Calculated properties

According to LDA, ZnHgSe2 (space group Cm) (-1% uniaxial strain along [001]) has a calculated band gap of 0.00 eV.